DFT results

## monoclinic AuAsO2 [C2/m]
GGA-PBEsol results
mean distance between the arsenic site and the 6 closest atoms: 2.231 angstrom